Compound; Space group; Functional; Result
Ga2MoO6; P42/mnm; r2SCAN+U+rVV10; V/N 10 Å³ per atom
B2BaGa2O7; Cmcm; r2SCAN+rVV10; formation enthalpy -2.6 eV/atom
ordered Hg0.5Zn0.5Te; P-4m2; DFT-PBEsol; K_0 46 GPa
BaSbTl2; P4mm; r2SCAN+rVV10; magnetic moment 0.0 Bohr magnetons per atom